Calculated properties

niobium nitride (P-6m2, no. 187), Ir replacing N (Ir_N), rich limits from the elemental reference phases or the onset of spontaneous vacancy formation, neglecting secondary compound phases by PBEsol on r²SCAN geometries (remark: not checked against measurements) => dissolution energy of Ir from bulk Ir (Nb-rich) 7.06 eV, dissolution energy of Ir from bulk Ir (N-rich) 9.72 eV
hafnium (P6₃/mmc, no. 194), Pt at a substitutional site (Pt_Hf) by DFT (r2SCAN) (remark: not checked against measurements) => solution energy of Pt relative to bulk Pt -1.19 eV
IrAl (Pm-3m, no. 221), Nb replacing Al (Nb_Al) by optB86b-vdW on r²SCAN geometries (remark: not checked against measurements; may not be converged with the cell's size) => defect formation energy of dissolved Nb, chemical potentials fixed by bulk Nb and bulk Al 2.11 eV
molybdenum phosphide (P-6m2, no. 187), Zn replacing Mo (Zn_Mo), rich limits from the elemental reference phases or the onset of spontaneous vacancy formation, neglecting secondary compound phases by PBEsol on r²SCAN geometries (remark: not checked against measurements) => dissolution energy of Zn from bulk Zn (Mo-rich) 2.93 eV, dissolution energy of Zn from bulk Zn (P-rich) 1.40 eV
TiSi2 (Cmcm), Ta on Si's site, the lowest of the inequivalent sites by PBEsol on r²SCAN geometries (remark: not checked against measurements) => defect formation energy of dissolved Ta, chemical potentials fixed by bulk Ta and bulk Si 1.41 eV
Ti₂CN (I4₁/amd, no. 141), Li replacing Ti (Li_Ti), atomically ordered alloy by RPBE on r²SCAN geometries (remark: not checked against measurements) => defect formation energy of dissolved Li, chemical potentials fixed by bulk Li and bulk Ti 2.89 eV
excess B atom in non-crystalline ZrB₂, atom relaxed after insertion at the largest voids, unweighted mean over sites by DFT (r2SCAN) (remark: not checked against measurements; a learned potential made the glass) => solution energy relative to bulk B -0.28 eV
vanadium nitride (P-6m2, no. 187), interstitial Ti atom (Tiᵢ) by optB86b-vdW on r²SCAN geometries (remark: not checked against measurements; it pushes an atom of V off its site) => solution energy of Ti relative to bulk Ti 8.66 eV
tantalum (Im-3m, no. 229), interstitial Cr atom (Crᵢ) by DFT (r2SCAN) (remark: not checked against measurements) => solution energy of Cr relative to bulk Cr 3.75 eV
amorphous Hf2Si2O5N2, one N2 molecule, at one cell's lowest site, centred 3.06 Å from the nearest atom of the undisturbed glass, closest contact N to Hf 2.63 Å by r²SCAN+rVV10 (remark: not checked against measurements; a learned potential made the glass) => dissolution energy (referenced to the free gas, negative if favorable) -0.57 eV, vibrational zero-point contribution to the solution energy E_sol 0.04 eV
titanium carbide (Fm-3m, no. 225), O trapped at a vacancy of Ti, O at Ti vacancy, 5 Ti and 2 C neighbours, host C displaced off lattice sites, vacancy formation included, O from H₂O releasing H₂, elemental Ti reference by r²SCAN+rVV10 on rescaled r²SCAN geometries (remark: not checked against measurements) => E_sol (no ZPE) 3.87 eV, impurity solution energy after r2SCAN zero-point correction 3.65 eV
excess Pd atom in non-crystalline Ta₂N, atom relaxed after insertion at the largest voids, unweighted mean over sites by PBEsol on r²SCAN geometries (remark: not checked against measurements; a learned potential made the glass; the glass settled further at some sites) => solution energy relative to bulk Pd -0.54 eV
amorphous phase of TiSi₂O₆, one HCl molecule, lowest-energy site in one cell, centered 2.96 Å from the nearest atom of the pristine glass, shortest contact H–O 2.02 Å by PBE0-D3(BJ) on r²SCAN+rVV10 geometries (remark: not checked against measurements; a learned potential made the glass; for the intact gas, which may also react with the glass) => dissolution energy (referenced to the free gas, negative if favorable) -0.47 eV
PtAl2 (Fm-3m), Sc on Al's site, rich limits set by the pure elements or spontaneous vacancies, ignoring other compounds by optB86b-vdW on r²SCAN geometries (remark: not checked against measurements) => dissolution energy of Sc from bulk Sc (Pt-rich) -1.39 eV, dissolution energy of Sc from bulk Sc (Al-rich) -0.06 eV
IrO2 (P42/mnm), Ar trapped at a vacancy of Ir, Ar next to 6 O, including the vacancy's formation, Ar taken from Ar gas, removed Ir referred to the pure element by r²SCAN+rVV10 on rescaled r²SCAN geometries (remark: not checked against measurements) => E_sol (no ZPE) 8.49 eV, impurity solution energy after r2SCAN zero-point correction 8.54 eV
zirconium carbide (Fm-3m, no. 225), Pd replacing Zr (Pd_Zr), rich limits from the elemental reference phases or the onset of spontaneous vacancy formation, neglecting secondary compound phases by DFT (r2SCAN) (remark: not checked against measurements) => dissolution energy of Pd from bulk Pd (Zr-rich) 4.58 eV, dissolution energy of Pd from bulk Pd (C-rich) 3.44 eV